- YAg3Te3 (R-3): DD-r2SCANH with spin-orbit coupling calculated band gap 1.64 eV